{"compound": "NbWRu6Si4", "space_group": "I4/mmm, #139", "system": "at 4 GPa", "method": "DFT (r2SCAN)", "lowest zone-centre optic mode frequency (negative when imaginary) [1/cm]": 51.57}
{"compound": "In5AlP4As2", "space_group": "P3m1, #156", "system": "(0001) in-plane biaxial strain of +0.8%", "method": "DFT (PBEsol)", "V/N [Å3/atom]": 25.7}
{"compound": "ordered GeS1.5Se0.5", "space_group": "P-3m1, #164", "method": "DFT (r2SCAN)", "hole effective mass m_h* harmonically averaged over directions [mₑ]": 0.515}
{"compound": "Mg2Ge2As3P", "space_group": "C2, #5", "method": "hybrid DFT (HSE06)", "remark": "doubtful: it includes the strain energy of another functional's geometry", "MgGeP2–MgGeAs2 mixing energy (I-42d endmembers as reference) [meV atom⁻¹]": 2.281}
{"compound": "CuNiSi4", "space_group": "R-3m", "method": "DFT (PBEsol)", "bulk modulus [GPa]": 138}
{"compound": "W6PtAg", "space_group": "Pm-3, #200", "method": "mBEEF", "V/N [Å3/atom]": 15.4}
{"compound": "AlGa3O4F4", "space_group": "P-6m2", "method": "DFT (PBEsol)", "E_f [eV per atom]": -2.41}
{"compound": "VP4", "space_group": "C2/c", "method": "hybrid DFT (HSE06)", "E_f [eV per atom]": -0.42}
{"compound": "InGa2Al2N5", "space_group": "R3m", "method": "PBE0", "calculated band gap E_g [eV]": 2.86}
{"compound": "Nb3MoRu2", "space_group": "P4/mmm, #123", "method": "TM", "remark": "doubtful", "density of states within about 0.2 eV of the Fermi energy [states/eV per atom]": 0.758}
{"compound": "AgZn2GaSe4", "space_group": "I-42m", "method": "DFT (r2SCAN)", "lowest zone-centre optic mode frequency (negative when imaginary) [1/cm]": 45.94}
{"compound": "YLuAgO2", "space_group": "I4mm, #107", "method": "MACE-MPA-0 (machine-learned potential)", "V/N [Å3/atom]": 18.0}
{"compound": "La4CuIn", "space_group": "P4/mmm, #123", "method": "DFT (PBEsol)", "volumetric mass density [g cm⁻³]": 7.098, "average nearest-neighbour interatomic distance [angstrom]": 3.229, "mean distance between the indium site and the 8 closest atoms [angstrom]": 3.329}
{"compound": "SrRu2O6", "space_group": "P-31m", "method": "MACE-MPA-0 (machine-learned potential)", "E_f [eV per atom]": -1.60}
{"compound": "ScPt2Cu", "space_group": "I4/mmm, #139", "method": "DFT (PBEsol)", "bulk modulus [GPa]": 189}
{"compound": "NbTaS3Te", "space_group": "P3m1", "method": "r²SCAN+D3(BJ)", "E_f [eV per atom]": -1.04}